Simulation summary

We ran MACE-MPA-0 (machine-learned potential) on Hf substituting for In (site 2 of 3) in In2Pt3 in P63/mmc (1/16 substitution) and found that its ΔE_sub is -1.16 eV.
When Ge substituting for Al in AlTiNbO6 in Cc (1 in 4) is calculated with BEEF-vdW (remark: doubtful: it includes the strain energy of another functional's geometry), the ΔE_sub is 4.44 eV.
We ran r2SCAN on Ca substituting for Mg in chalcopyrite MgSiP2 in I-42d (1 in 10) and found that its ΔE_sub is -0.32 eV.
We ran PBEsol on Zr substituting for Nb in GaZn3Nb2 in R-3m (1/8 substitution) and found that its ΔE_sub is -0.42 eV.
We ran HSE06 on Se substituting for S in In2S3 in R-3c (1/24 substitution) and found that its ΔE_sub is 0.20 eV.
We ran HSE06+D3(BJ) on I substituting for S (next to 3 W) in WMoS2Te2 in P21/m (1 in 8) and found that its ΔE_sub is 0.80 eV.
We ran PET-MAD-S 1.6 (machine-learned potential) on Ta substituting for Nb in L12 Ru3Nb in Pm-3m (1/8 substitution) and found that its ΔE_sub is -0.25 eV.
When Sn substituting for Ga in Al5Ga in P-6m2 (1/4 substitution) is calculated with PET-MAD-S 1.6 (machine-learned potential), the ΔE_sub is 0.72 eV.
When I substituting for Te in Ca4BiTe2Br in I4/mmm (1 in 10) is calculated with MACE-MPA-0+D3(BJ) (machine-learned potential), the ΔE_sub is 0.26 eV.
When Ge substituting for As in Bi4As2S3 in P-3m1 (1/8 substitution) is calculated with rVV10, the ΔE_sub is 1.13 eV.
When Bi substituting for Zr in ZrHfMg2N4 in P2/m (1/4 substitution) is calculated with PET-OMat-S (machine-learned potential), the ΔE_sub is 7.38 eV.
When Ti substituting for Zr in scheelite-type ZrSiO4 (1/4 substitution) is calculated with HSE06 (remark: doubtful: it includes the strain energy of another functional's geometry), the ΔE_sub is 2.51 eV.
When Te substituting for Se in ZnMg3Se4 in P-43m (1/16 substitution) is calculated with SevenNet-0 (machine-learned potential), the ΔE_sub is 0.75 eV.
When Pb substituting for Rh in RhCa2 in Fm-3m (1/16 substitution) is calculated with PBEsol, the ΔE_sub is -1.23 eV.
We ran MACE-MPA-0 (machine-learned potential) on Cu substituting for Ta in Cr2Ta in Fd-3m (1/8 substitution) and found that its ΔE_sub is 1.88 eV.
When O substituting for F in CsHF in C2/m (1/8 substitution) is calculated with PBEsol+D3 (remark: doubtful: it includes the strain energy of another functional's geometry), the ΔE_sub is 3.98 eV.